According to LDA+U, hexagonal MoWV₂Te₈ (P6̄m2) has a magnetic moment of 0.25 μB per atom.

According to DFT (LDA), hexagonal indium(II) telluride (P6₃/mmc) (remark: doubtful) has a density of states within about 0.2 eV of the Fermi level of 0.516 states/eV per atom, a mean Fermi velocity of 5.050 10⁵ m/s and an energy relative to the I4/mcm structure of 99.45 meV/atom.

At the DFT (PBE) level, hexagonal Nb₃HfC₂N₂ (P6̄m2) (using the TiNb₃C₂N₂ cell parameters) shows a calculated band gap of 0.00 eV.

According to DFT (LDA), rhombohedral ReSSe (R3m) has a density of states within about 0.2 eV of the Fermi level of 0.648 states/eV per atom and a mean Fermi velocity of 3.706 10⁵ m/s.

At the RPBE level, trigonal VWHfC₃ (P3̄m1) (P3̄m1 site ordering, fraction of unlike pairs = 0%) shows a density of states within about 0.4 eV of the Fermi level of 0.439 states/eV per atom.

At the PBE+U level, Li2CdCoF7 (Ima2) shows a volume of 12.9 Å³ per atom.

According to DFT (PBE), Fe4N (Pm-3m) (+1% uniaxial strain along [001], other dimensions held) (remark: doubtful) has an energy relative to the unstrained cell of 0.133 meV/atom and a uniaxial stress, positive in tension of 0.053 GPa.

According to DFT (LDA), tetragonal Sn₃Mg₅Na₂ (I4/mmm) has a formation energy of -0.21 eV per atom.